First-principles data

rev-vdW-DF2 run on α-cristobalite SiO2(101) slab bearing 4.9 single silanols (≡Si-OH) per square nanometer of surface, band of the bend of OH bonded to Hf and Si (one mode per cell) at the reacting site before the step O-HfCl3* + H2 → O-HfHCl2* + HCl (earlier: HfCl4 binds at O-H and loses Cl as HCl), 1.6 nm² surface cell (remark: not checked against measurements) finished: IR intensity per cell with the field normal to the surface = 100 km/mol